| Crystal | Symmetry | Case | Method | Remark | Surface energy σ [J/m2] |
|---|---|---|---|---|---|
| Hf$_4$InS$_7$ | R$\bar{3}$m, #166 | (0001) slab | r2SCAN | - | 0.04 |
| BaCu$_2$Zn$_9$ | I4$_1$/amd, #141 | (100) slab | r2SCAN | - | 1.07 |
| O$_2$Te | P2$_1$2$_1$2$_1$, #19 | (110) slab | r2SCAN+D4 | - | 0.45 |
| BeOsPt$_7$Si$_3$ | R3m, #160 | (10$\bar{1}$1) slab | r2SCAN | - | 1.99 |
| Ni$_2$P$_2$Sm | I4/mmm, #139 | (102) slab, NSP calculation | r2SCAN | - | 1.21 |
| NbOV$_3$ | P4/mmm, #123 | (101) slab | PBEsol | - | 2.68 |
| MgCuP | F-43m | (111) surface | r2SCAN | may be polar | 0.81 |
| C$_4$MoV$_4$ | I4/m, #87 | (130) slab | r2SCAN | - | 1.93 |
| BeGePt | F$\bar{4}$3m, #216 | (331) slab | r2SCAN | - | 0.97 |
| H$_6$K$_2$Sn | Fm$\bar{3}$m, #225 | (311) slab | r2SCAN | - | 0.07 |
| AlAuLi$_2$Sb$_2$ | I$\bar{4}$2d, #122 | (110) slab | r2SCAN | - | 0.37 |
| Rh$_2$S$_3$Sn$_3$ | R$\bar{3}$, #148 | (0001) slab | r2SCAN+rVV10 | - | 1.19 |
| BCCuF$_4$O | R3m, #160 | (11$\bar{2}$0) slab | r2SCAN | - | 0.13 |
| PSe | P2$_1$/c, #14 | (304) slab | r2SCAN+rVV10 | - | 0.15 |
| Ca$_4$GeN$_8$Si$_3$ | P$\bar{4}$, #81 | (110) slab | r2SCAN | - | 1.58 |
| CdSb$_4$Zn | F222, #22 | (010) slab | r2SCAN+rVV10 | - | 0.42 |